DFT results

HSE06-D3(BJ)//r2SCAN+rVV10 predicts that the etch step (*O)SiF3 + HF(g) → *OH + SiF4(g) (HF breaking the last Si-O back bond; once the site has reacted with 2 HF) on amorphous SiO2 with 4.1 F per nm² (at the Si that starts bonded to F at 1.56, F at 1.57, F at 1.57 and O at 1.60 Å, whose 1.60 Å bond breaks, 1.45 nm² cell) (remark: r2SCAN+rVV10 missed its lab check on barriers; one patch of a glass that a learned potential made; one site of one small amorphous model; the surface is metastable, as it has a lower form) has an energy barrier from the adsorbed reactants to the transition state of 1.17 eV, a TS energy relative to isolated reactants of 0.82 eV and a reverse activation energy relative to the adsorbed products of 1.12 eV.